When the H-N pair (interstitial H and interstitial N) in Cu (Fm-3m) (108-site supercell, 5.07 Å apart, sharing no host neighbours, H beside 6 Cu, N beside 6 Cu) is calculated with DFT (r2SCAN), the V_rel(pair) − ΣV_rel(isolated defects) is -0.1 Å^3, the maximum host-atom displacement is 0.13 angstrom, the QTAIM atomic charge q(H) is -0.28 e, the shortest hydrogen-copper distance is 1.82 angstrom, the QTAIM atomic charge q(N) is -1.20 e and the shortest nitrogen-copper distance is 1.91 angstrom.